crystal	symmetry	method	near-Fermi-level density of states (DOS, window half-width ≈ 0.2 eV) [states/eV per atom]
Pb$_2$TaSnO$_6$	No. 123	PW91	0.372